Simulation summary

With DD-RSH-CAM, we obtain for Nb<sub>Zn</sub> in MgZn<sub>3</sub>Se<sub>4</sub> in P-43m (alloy with ordered site occupancies) a d<sub>NN</sub>(Nb–Se) at q = +3 of 2.41 angstrom, a magnitude of the Nb displacement from its lattice site for defect charge +3 of 0.02 angstrom, a d<sub>NN</sub>(Nb–Se) at q = +2 of 2.47 angstrom, a magnitude of the Nb displacement from its lattice site for defect charge +2 of 0.01 angstrom, a d<sub>NN</sub>(Nb–Se) at q = +1 of 2.54 angstrom and a magnitude of the Nb displacement from its lattice site for defect charge +1 of 0.01 angstrom.